First-principles data

[r2SCAN + spin-orbit coupling + Boltzmann transport with a constant mean free path] Ni2Ta9S6 (P-62m, No. 189), crystal structure from r2SCAN (remark: the same calculation in r2SCAN missed its lab check; so anisotropic that a polycrystal's value can lie far from the mean): single-band carrier concentration at 295 K from the absolute value of the mean RH = 0.236 ×10²² cm⁻³, Hall mobility per nanometre of carrier mean free path (T = 295 K) = 4.82 cm2/V·s
[HSE06 hybrid DFT] interstitial H in amorphous InGaZnO4 of low density (5.24 g/cm³), 168-atom sample no. 1, Fermi level at the conduction band minimum, against ½H2 (remark: a learned potential made the glass; the activation energy is too high, to judge by measurements): E_f + Em (lowest formation energy, long-range migration barrier), q = +1 = 0.44 eV
[r2SCAN with half a core hole] amorphous mixed oxide of indium, gallium and zinc in the atomic proportions 5:1:3, O atom (neighbours Zn at 2.07 Å (which has 4 O), In at 2.13 Å (5 O), In at 2.17 Å (6 O), In at 2.18 Å (6 O)), pristine structure from quench run 4, 1 eV line broadening, absolute energy scale set by the measured peak of ZnO (remark: such values missed their lab check; a learned potential made the glass): photon energy at which the O K-edge absorption cross section first reaches 0.25 Mb = 531.50 eV, centre of gravity of the oxygen K-edge X-ray absorption spectrum over 528–548 eV = 538.41 eV, energy of the 1st of 4 peaks in the oxygen K-edge X-ray absorption spectrum = 533.4 eV, photon energy of O K-edge absorption peak 2 of 4 = 535.3 eV, E_peak (O K-edge absorption, peak 3 of 4) = 538.8 eV, O K-edge XANES peak energy (peak 4 of 4) = 540.4 eV
[rev-vdW-DF2//PBE0-D3(BJ)] gas-phase reaction Ir(acac)3 → Ir(acac)2(CH3) + CH3C(O)CHCO, acac: acetylacetonate (remark: the same calculation in ωB97M-V missed its lab check on main-group barriers; a bond opens before this saddle, over an unknown barrier): ΔH‡_298 (single step) = 334.8 kJ mol⁻¹